{"formula": "ZrCl4 adsorbate on the clean (100) surface of nickel", "case": "coverage 1.04 per nm², intact", "xc": "r2SCAN+rVV10", "d_min(Zr_ads-Ni_surf) [Å]": 2.18, "d_min(Cl_ads-Ni_surf) [Å]": 2.37, "largest Zr-Cl bond length change upon adsorption [Å]": 0.251}